Computed values

formula	case	method	remark	typical nearest-neighbour W–W separation [Å]	typical distance from W to its nearest Ru neighbor [Å]	typical distance from W to its nearest N neighbor [Å]	typical nearest-neighbour Ru–Ru separation [Å]	typical distance from Ru to its nearest N neighbor [Å]	typical nearest-neighbour N–N separation [Å]
Ru36W24N40 as a non-crystalline solid	melt-quenched	DFT-PBEsol	a learned potential made the glass	2.91	2.63	1.98	2.59	2.00	2.63